formula & symmetry & system & functional & remark & result \\
\hline
fluorite-type PtSn₂ & Fm-3m, No. 225 & Zr-for-Sn substitution, 1/16 substitution & HSE06 & - & density of states within about 0.4 eV of the Fermi energy 0.292 states/eV per atom \\
CsCrTe₂ & R3m, No. 160 & neutral Cr-on-Te antisite (site 1 of 2), simulation box of 28 atoms & HISS & - & calculated HOMO-LUMO energy gap ΔE_HL 0.613 eV; total spin moment per cell 29 Bohr magnetons; maximum atom-resolved spin moment 4.332 Bohr magnetons \\
SnGe₅N₈ & I-4, No. 82 & - & r²SCAN & - & unit-cell edge length a 6.907 angstrom; length of lattice vector c 6.980 angstrom \\
(11-20) BaSrPd₂P₂ surface & P-3m1, No. 164 & slab thickness = 4.1 Å & HISS & - & vacuum work function 2.47 eV \\
Mg3La & - & (0001) film, about 8 Å thick, with Ca for the outermost La & HSE06 & - & vacuum work function 3.34 eV \\
Mg₁₄CrGa & P-6m2, No. 187 & neutral interstitial Ga, simulation box of 32 atoms & HSE06 & doubtful: the result may have an error that comes from the set-up or the analysis & maximum atom-resolved spin moment 4.294 Bohr magnetons \\
(10-10) Co₅Pd surface & P-3m1, No. 164 & slab thickness = 8.8 Å & GGA-PBEsol & - & density of states within about 0.2 eV of the Fermi energy 1.104 states/eV per atom; spin polarization around the Fermi energy -71.55 %; maximum atom-resolved spin moment 1.961 Bohr magnetons \\
InAlPSb & P3m1, No. 156 & Pb-for-Al substitution, 1/9 substitution & r²SCAN & - & unit-cell edge length a 4.298 angstrom; length of lattice vector c 7.024 angstrom; average bond length at the dopant site (4 nearest neighbors) 2.841 angstrom; change in cell volume per atom 2.161 % \\
orthorhombic PtSi & - & Mg-for-Pt substitution, 1/16 substitution & r²SCAN & - & unit-cell edge length a 5.600 angstrom; lattice parameter b 3.605 angstrom; length of lattice vector c 6.006 angstrom; average bond length at the dopant site (10 nearest neighbors) 2.692 angstrom; change in cell volume per atom 0.547 % \\
Pd2Au8Al & C2/m & (100) surface, 20.7 Å film & r²SCAN & - & calculated E_g 0.00 eV \\
BaCu₂In & R-3m, No. 166 & Sn-for-In substitution, 1/8 substitution & BEEF-vdW & - & density of states within about 0.4 eV of the Fermi energy 0.529 states/eV per atom \\
In₃AlAs₄ & Fmm2, No. 42 & - & r²SCAN+rVV10 & - & V/N 26.6 Å3/atom \\